* reaction MoO2(acac)2* → MoO(acac)2* + O* on Mo(321) precovered with 5.4 CO per nm², 1.67 nm² cell, acac: acetylacetonate: optB88-vdW//rev-vdW-DF2 (remark: the same calculation in rev-vdW-DF2 missed its lab check on clean surfaces' barriers; the surface itself rearranges; the layer rearranges into a higher form than its reference, and a lower one may exist) E$_{a}$ from the adsorbed reactant 0.46 eV, TS energy vs. gas-phase reactant -4.58 eV
* substitutional Mo–V_Ni pair diffusion along the Σ3 (112)[1$\bar{1}$0] symmetric tilt grain boundary in CsCl-type NiAl: PBEsol (remark: not checked against measurements) energy of the defect at the boundary minus that of the same defect in bulk NiAl -0.37 eV
* WSi$_{2}$ (tungsten disilicide) (space group I4/mmm), $\mathrm{H_{i}}$ diffusion, quantum tunneling not included, direction of highest diffusivity, lying in the (001) plane: r2SCAN + harmonic transition-state theory (remark: not checked against measurements) log10 diffusivity (m²/s, T = 100 °C) -10.6, log10 diffusivity (m²/s, T = 400 °C) -8.6, log10 diffusivity (m²/s, T = 800 °C) -7.6, Arrhenius activation energy E$_{a}$ of diffusion at 400 °C 0.34 eV, log10 of the diffusion pre-exponential factor D$_{0}$ (m²/s) at 400 °C -6.0
* amorphous In-Ga-Zn oxide (In:Ga:Zn = 3:2:1), Zn atom (bonded to 4 O at 1.93 to 2.02 Å) (the higher in coupling of 2 such), defect-free, quenched sample 7: r²SCAN (remark: such values missed their lab check; a learned potential made the glass) ⁶⁷Zn NQCC (C_Q) 25.1 MHz, η (EFG) 0.54